{"formula": "thallium gold antimonide (TlAu₂Sb)", "sg": "Pm", "xc": "rMS-RPBEl", "theoretical band gap E_g [eV]": 0.00}